Calculations on a V_Al⁰ center (next to 6 Al, 3 Cu and 3 Ni) in rhombohedral Al₂CuNi₂ [R3m] (35-atom host supercell) with r2SCAN yield a density of states within about 0.4 eV of the Fermi energy of 0.565 states/eV per atom.
With optB86b-vdW, we obtain for Cu substituting for Ni (next to 1 Ge, 3 Ni, 6 Ru and 4 Si) in Ru2Ni5Ge2Si2 [P3m1] (1 in 15) a density of states within about 0.4 eV of the Fermi energy of 0.537 states/eV per atom.
With PBEsol, we obtain for a V_Sn⁰ center in rhombohedral Sn₂Pd₄ScMg [R-3m] (32-atom host supercell) a density of states within about 0.4 eV of the Fermi energy of 0.431 states/eV per atom.
With MVS, we obtain for a B_C center (site 2 of 8) in rhombohedral Ti₅Nb₃C₈ [R3m] (x_B = 12.5%) a density of states within about 0.4 eV of the Fermi energy of 0.234 states/eV per atom.
With r2SCAN+D3(BJ)-ATM, we obtain for a Hᵢ⁰ center in cubic Cu₇CaO₁₂ [Im-3] (40-atom host supercell) a density of states within about 0.4 eV of the Fermi energy of 0.366 states/eV per atom.
Calculations on a V_Nb⁰ center in triclinic WNbS₄ [P1] (36-atom host supercell) with GFN1-xTB (tight binding) (remark: doubtful: this method may have relaxed the cell to another structure than the given one) yield a density of states within about 0.4 eV of the Fermi energy of 0.556 states/eV per atom.
With r2SCAN+SOC, we obtain for a Ti_Si⁰ center (next to 2 Ir and 7 Ti) in orthorhombic Ir₂Ti₃Si₃ [Cmcm] (48-atom host supercell) a density of states within about 0.4 eV of the Fermi energy of 0.613 states/eV per atom.
With MS-PBEl, we obtain for a V_S⁰ center in trigonal La₃Sb₂S [P-3m1] (24-atom host supercell) a density of states within about 0.4 eV of the Fermi energy of 0.447 states/eV per atom.